At the r²SCAN level, C at the Σ17 (530)[001] symmetric tilt grain boundary in bcc Mo (1.15 solute atoms per nm²) (remark: this method missed its lab check) shows an E$_{seg}$ at the most stable site (reference: most stable site in bulk Mo, negative = bound) of -2.28 eV.